Simulation summary

We ran r2SCAN+rVV10 with HSE06 band edges on I4/mmm CaO2(001) on F-43m GaP(110) and found that its valence band step from GaP to CaO2 is -1.18 eV and its conduction band step from GaP to CaO2 is 1.72 eV.